Compound & Symmetry & Case & Functional & Result \\
\hline
orthorhombic V3TiC & Pnma & Br interstitial & r2SCAN meta-GGA & change in total magnetic moment of the cell on adding one Br atom 0.00 μ_B \\
trigonal Ir2MgP2 & P3_221 & - & r2SCAN meta-GGA & D_calc 9.23 g/cm³; E_hull (compound itself excluded from the hull) 147 meV/atom; atomisation energy per atom 5.12 eV atom⁻¹ \\
orthorhombic HgTlCl3 (102) & Pnma & - & r²SCAN+rVV10 & surface energy 0.3 J/m² \\
trigonal Zr9O2N4 (11-21) & P-3c1 & - & r2SCAN meta-GGA & surface energy 2.3 J/m² \\
tetragonal AuLa2Sb4 & P-4m2 & - & r²SCAN+rVV10 & D_calc 7.91 g/cm³; E_hull (compound itself excluded from the hull) 22 meV/atom; atomisation energy per atom 4.29 eV atom⁻¹; density of states at the Fermi energy 0.43 per eV per atom \\
TaTe3 & Cmcm & - & rev-vdW-DF2 & D_calc 8.81 g/cm³; E_hull (compound itself excluded from the hull) 1 meV/atom; density of states at the Fermi energy 0.48 per eV per atom \\
La3Ag4Si4 & Immm & - & r2SCAN meta-GGA & E_form -0.5 eV atom⁻¹ \\
hexagonal Nb2Hf3As3 & P6_3/mcm & - & r2SCAN meta-GGA & D_calc 10.96 g/cm³; atomisation energy per atom 5.86 eV atom⁻¹; density of states at the Fermi energy 0.571 per eV per atom \\
trigonal Zr2Sc6O & P-3m1 & - & r2SCAN meta-GGA & G-modulus 41 GPa; modulus of elasticity in tension 105 GPa \\
cubic SnRh3 & Pm-3m & no spin & r2SCAN meta-GGA & D_calc 11.75 g/cm³; atomisation energy per atom 5.14 eV atom⁻¹; density of states at the Fermi energy 0.888 per eV per atom \\
monoclinic MgCa2TeO6 & C2/m & - & r2SCAN meta-GGA & calculated band-gap energy 4.0 eV \\
hexagonal AgLa3SiS7 & P6_3 & - & the study of doping limits (r²SCAN+rVV10, against HSE06's band edges) & n-type pinning energy below the CBM 0.882 eV \\
Au2TiAl & Fm-3m & - & r2SCAN meta-GGA & D_calc 11.78 g/cm³; E_hull (compound itself excluded from the hull) 33 meV/atom; density of states at the Fermi energy 0.44 per eV per atom \\
tetragonal CdHg2MgS4 (001) & I-42m & - & r²SCAN+rVV10 & ionization potential 6.2 eV \\
tetragonal Sn2Ni2Nd (201) & P4/nmm & no spin & r2SCAN meta-GGA & vacuum work function 3.9 eV \\
Na2CN2 & C2/m & - & the study of doping limits (r²SCAN, against HSE06's band edges) & n-type pinning energy below the CBM 0.427 eV; Fermi-level limit for hole doping, measured upward from the top of the valence band 1.23 eV \\